Within r2SCAN meta-GGA, Mn5PtPdNi3 in Amm2 is found to have a formation energy of -0.38 eV per atom.